[rev-vdW-DF2] WGeAs (C2/m), (010) surface, 9.8 Å film: work function = 5.0 eV